Computed values

* interstitial O near the interface of monoclinic HfO2(001) on amorphous SiO2, 2.1 Å into the monoclinic HfO2 from interface 1, bonded to 1 O at charge +2, bonded to 1 Hf + 2 Si at charge -2: DFT-HSE06 (remark: one site in one model; its depth differs with its charge) net spin moment of the cell at charge +1 1 μ_B, O–O bond length, the shortest bond of the O atom, in charge state +1 1.297 Å, q_IAO(O), charge state +1 -0.15 e, highest Hirshfeld atomic spin density, on O, q = +1 0.56 μ_B
* W on Ga's site with added H near the interface of amorphous Al2O3 on β-Ga2O3(-201), 0.3 Å into the β-Ga2O3 from interface 1: DFT-HSE06 (remark: one site in one model; its depth differs with its charge) net spin moment of the cell at charge -3 1 μ_B, highest Hirshfeld atomic spin density, on W, q = -3 0.84 μ_B